| Crystal | Symmetry | System | Functional | Remark | Result |
|---|---|---|---|---|---|
| S substituting for Co at the coincidence interface of Si-terminated CoSi2(111) with bcc Ta(110) | - | interfacial solute density of one atom per 1.22 nm², 5:8 surface cells in coincidence at 24.7°, tantalum layer strained by 0.5% and -1.5% | PBEsol | the same calculation in r2SCAN missed its lab check; an idealized interface, with no sites tried inside the Ta; the conductor would break within itself first | Rice-Wang change in the work of separation per solute atom (negative if embrittling) (solute on the Ta fracture surface) -3.26 eV |
| amorphous phosphosilicate with a 1:8 phosphorus-to-silicon atom ratio (represented by Si<sub>32</sub>P<sub>4</sub>O<sub>74</sub>) | - | reaction P=O + H2O → P(OH)-OH of one molecule with one P=O bond, at one 1.45 Å bond picked as typical, with the attacked P bonded to O at 1.45, O at 1.57, O at 1.57 and O at 1.58 Å, and the double bond's O to 1 P, in the product | r2SCAN+rVV10 | the glass is a bond-switching model | Bader charge of the attacked P 3.78 e; Bader charge of the double bond's O -1.38 e; Bader charge of the molecule's O -1.39 e; Bader charge of the transferred H 0.63 e |
| 3C-silicon carbide | F-43m | Si-site Cr (Cr<sub>Si</sub>), uncharged, 2 unpaired e⁻ | HSE06 (partly with r2SCAN force constants) + T-matrix and Boltzmann transport | the same calculation in r2SCAN missed its lab check; leaves out scattering by the defect's spin or reorientation; may not be converged in the phonon mesh; from a small supercell, whose images affect the defect strongly | lattice thermal conductivity at 300 K (1e17 defects/cm³) 540 W/(m K); lattice thermal conductivity at 300 K (1e18 defects/cm³) 530 W/(m K); lattice thermal conductivity at 300 K (1e19 defects/cm³) 465 W/(m K); lattice thermal conductivity at 300 K (1e20 defects/cm³) 297 W/(m K); lattice thermal conductivity at 300 K (1e21 defects/cm³) 142 W/(m K) |
| Ni diffusion along the Σ5 (001) twist grain boundary in fcc Cu | - | - | RPBE | the same calculation in r2SCAN missed its lab check; may depend on the cell's width | energy of the Ni interstitial or interstitialcy above the most stable state of Ni there 0.59 eV |
| H<sub>i</sub>⁺ bonded to O at the 180° domain boundary on the (010) plane in polar Pca2₁ HfO<sub>2</sub> | - | Pbca-like wall, tetragonal distortion reversed, polar layers in registry, charge state +1, defect at (0.25, 0.75, 0.25) in the nonpolar parent cell, 3-fold coordinated O site, one defect per 53 Å² of wall area | r2SCAN on r2SCAN+rVV10 geometries | not checked against measurements; uncorrected for its images' field, which can attract the wall | binding energy to the wall (positive if they attract) 0.015 eV; size of its energy difference between the two domains 0.000 eV |
| Pd<sub>2</sub>Y<sub>3</sub> | R-3 | r²SCAN geometry | HSE06 + Boltzmann transport with a constant mean free path | not checked against measurements; a lower, magnetic state may exist | transverse orbital magnetoresistance Δρ/ρ (averaged over three axes, with field times mean free path at 100 T nm) 4.8 %; transverse orbital magnetoresistance Δρ/ρ (averaged over three axes, with field times mean free path at 1000 T nm) 99 %; longitudinal orbital magnetoresistance Δρ/ρ (averaged over three axes, with field times mean free path at 100 T nm) 2.9 %; longitudinal orbital magnetoresistance Δρ/ρ (averaged over three axes, with field times mean free path at 1000 T nm) 49 % |
| monoclinic zirconia | P2<sub>1</sub>/c | Zr-site Ir (Ir<sub>Zr</sub>), charge -1, atom: O with 3 Zr at 2.07 to 2.13 Å, 2.9 Å from the defect | PBEsol ΔSCF on r2SCAN geometries | such values missed their lab check | core-level O 1s binding-energy shift (relative to the same site in the perfect crystal) -0.82 eV; core-level O 1s binding-energy shift (relative to the mean over O's sites in the perfect crystal) -0.60 eV |
| dissociative (e,2e) ionization of gas-phase Ta(CF<sub>3</sub>)Cl<sub>4</sub> to CF<sub>3</sub>⁺ and neutral TaCl<sub>4</sub> | - | - | r2SCAN-D4//ωB97X-D3(BJ) | not checked against measurements | thermochemical threshold energy at 0 K 11.23 eV |
| cleavage of the In–As bond by HCl in water for the InCl<sub>2</sub>(H<sub>2</sub>O)-AsH<sub>2</sub> cluster model of InAs | - | explicit solvation by 3 extra waters, 1 molar etchant in preassociated form, bond from metal to entering group formed first | ωB97M-V/SMD//B3LYP-D4 | this method missed its lab check; in ωB97M-V/SMD it lies below a neighboring minimum, so is no barrier from that side; the vibrations don't confirm a saddle; includes the metal's uptake of water; the metal may hold too few waters | Gibbs energy of the third transition state relative to the separated reactants (In-As breaks, 25 °C) -5.9 kJ/mol |
| transition state of the gas-phase reaction Hf(N(CH3)2)3Cp + SiH(NH2)3 → HfH(N(CH3)2)2Cp + Si(NH2)3(N(CH3)2) | - | singlet path, step 1 of 2; second reactant: a molecular model of a hydride on nitride; surface modeled: silicon nitride | ωB97X-D3(BJ) | - | Hf-N distance (bond that the reaction breaks) 2.14 Å; Hf-N Mayer bond order (bond that the reaction breaks) 0.72; Si-H distance (bond that the reaction breaks) 1.49 Å; Si-H Mayer bond order (bond that the reaction breaks) 0.76; Hf-H distance (bond that the reaction forms) 2.24 Å; Hf-H Mayer bond order (bond that the reaction forms) 0.17 |
| amorphous Al<sub>2</sub>O<sub>3</sub> with 7.2 OH per 100 Å² of surface | - | reaction C2H3O2* + H2 → AcOH + H* at a full inhibitor layer of acetic acid (bound by AcOH + OH* → C2H3O2* + H2O; 5.4 per nm²), 1.11 nm² supercell, gas pressure 10 Pa | transition-state theory on HSE06-D3(BJ)//r2SCAN+rVV10 | r2SCAN+rVV10 missed its lab check on layers' densities and losses; one patch of a glass that a learned potential made; the loss may only thin the layer; the reference surface relaxed to a lower form; the slab has a lower form | log10 of the net rate per site in s⁻¹, ignoring competing reactions (150 °C) -14.2; log10 of the net rate per site in s⁻¹, ignoring competing reactions (250 °C) -10.6; log10 of the net rate per site in s⁻¹, ignoring competing reactions (350 °C) -8.5; log10 of the net rate per site in s⁻¹, ignoring competing reactions (450 °C) -7.0 |
| a 5-layer stack of BN in Ab Ca Ab Ba Ac stacking | - | sites lettered from the bottom, anions in capitals | LDA | not checked against measurements; the LDA lacks long-range dispersion | interlayer binding energy (per interface) 10.23 meV/Å² |
| parallel-aligned 2L InSe under interlayer sliding from AbbA-BccB to AbbA-CaaC stacking | - | at 8 GPa vertical pressure, sites listed from the bottom up, capitals for anions | r2SCAN+rVV10 | not checked against measurements | energy of a shear domain wall (Frenkel-Kontorova model) 1.454 eV/nm; energy of a tensile domain wall (Frenkel-Kontorova model) 2.444 eV/nm; width of a tensile domain wall (Frenkel-Kontorova model) 2.52 nm |
| the reaction Al(CH2CHCH2)(C2H5)2* → Al(CH2CHCH2)(C2H5)* + C2H5* on Al/Rh-terminated RhAl(110) | - | - | rev-vdW-DF2 | - | Al-C distance in the transition state (breaking bond) 2.80 Å; magnitude of the transition state's imaginary frequency (rigid slab) 20 cm-1; net Bader charge on the adsorbate in the transition state 0.32 e; zero-point correction to the forward barrier -0.02 eV |
| ceria | Fm-3m | C1 (fluorite) structure, fully relaxed tensile deformation in the [110] direction | r2SCAN | past the first instability in r2SCAN | true tensile stress (at 15% tensile strain) 15.7 GPa; true tensile stress (at 17.5% tensile strain) 16.9 GPa; true tensile stress (at 20% tensile strain) 17.8 GPa; true tensile stress (at 22.5% tensile strain) 18.4 GPa; true tensile stress (at 25% tensile strain) 18.8 GPa; true tensile stress (at 27.5% tensile strain) 19.0 GPa |
| Co | P63/mmc | interstitial H at the prismatic ⟨a⟩ edge dislocation, Burgers vector 1/3⟨11-20⟩, line along [0001], glide plane (1-100), one defect per 8.2 Å of line | r2SCAN on RPBE geometries | this method missed its lab check in other metals; this method wrongly puts fcc cobalt below hcp | binding energy to the dislocation (positive if they attract) 0.10 eV |
| H-terminated Si(110) (apart from the reaction site) | - | band of the symmetric C-H stretch of CH3 bonded to Si (one mode per cell) at the reacting site after the step SiH3CH3(g) → SiH2CH3* + H* (at two bonded surface atoms (bare Si and bare Si)), 1.3 nm² per periodic cell | r2SCAN+rVV10 | the product may have lower forms | mean length of the stretching bonds 1.093 Å; Cartesian force constant between the bond's two atoms (along the bond) 30.4 eV/Å² |
| amorphous In-Ga-Zn-O (In:Ga:Zn = 10:1:1) | - | In atom (bonded to 6 O at 2.08 to 2.30 Å), no defects, quench #4 | LAK on r2SCAN geometries | such values missed their lab check, which had only other elements; a learned potential made the glass; the sign means little, as η is near 1 | quadrupole coupling C_Q of ¹¹⁵In 133 MHz |
| a-InGaZnO<sub>4</sub> cooled at a rate of 3 × 10¹² K/s | - | Ga atom (bonded to 4 O; 3.85 Å from the defect) at an O vacancy (charge +2; the missing O was bonded to 2 Ga and 1 Zn; nearest metals Ga at 1.9 Å, Ga at 2.0 Å, Zn at 2.7 Å, Zn at 2.8 Å and Zn at 3.2 Å) | LAK on r2SCAN geometries | such values missed their lab check; a learned potential made the glass | quadrupole coupling C_Q of ⁷¹Ga -17.2 MHz |
| H-transfer step from adsorbed NH<sub>3</sub> to the Rh(111) surface, NH<sub>3</sub>* → NH<sub>2</sub>* + H* | - | - | harmonic transition-state theory on optB88-vdW//rev-vdW-DF2 | the same calculation in rev-vdW-DF2 missed its lab check on barriers | log10 of the forward rate constant in s⁻¹ (200 °C) -1.3; log10 of the forward rate constant in s⁻¹ (300 °C) 1.1; log10 of the forward rate constant in s⁻¹ (400 °C) 2.7; log10 of the backward rate constant in s⁻¹ (300 °C, per site at unit coverages) 2.6; log10 of the reaction probability per collision from the gas (300 °C) -5.1 |
| reaction MoH2(Cp)* → MoH(Cp)* + H* on Si-terminated Mo3Si(110) | - | - | harmonic transition-state theory on r2SCAN+rVV10//rev-vdW-DF2 | the same calculation in rev-vdW-DF2 missed its lab check on barriers | log10 of the forward rate constant in s⁻¹ (200 °C) 11.4; log10 of the forward rate constant in s⁻¹ (300 °C) 11.7; log10 of the forward rate constant in s⁻¹ (400 °C) 11.9; log10 of the backward rate constant in s⁻¹ (300 °C, per site at unit coverages) 11.1 |
| Ta solute atom at a CSL interface of Cu(111) and Ru(0001) | - | interfacial solute density of one atom per 0.72 nm², 13:12 surface cells in coincidence at 16.1°, ruthenium layer strained by -2.7% and -2.7% | PBEsol | the same calculation in r2SCAN missed its lab check; an idealized interface, with no sites tried inside the Ru; the conductor would break within itself first | Rice-Wang change in the work of separation per solute atom (negative if embrittling) (solute on the Ru fracture surface) 0.82 eV |
| one Zn atom replacing one Si atom 3.0 Å under the Si-terminated (111) face of NiSi<sub>2</sub> | - | - | rev-vdW-DF2 | - | height of Zn above the clean surface's top atoms -3.03 Å; displacement of Zn from the lattice site 0.01 Å; distance from Zn to the nearest Ni 2.44 Å; distance from Zn to the nearest Si 2.69 Å; Bader charge of Zn 0.33 e; largest displacement of a host atom 0.13 Å |
| CuAl | C2/m | Ti on Al's site, the 4i Al site whose nearest neighbor is Cu at 2.43 Å, cell with β = 125° | r2SCAN | - | relaxation volume (240-site supercell) 2.8 Å³; distance from the defect atom to the nearest Cu atom 2.50 Å; displacement of the Ti defect atom from the center of its site 0.10 Å; Bader charge of the Ti defect atom 1.29 e |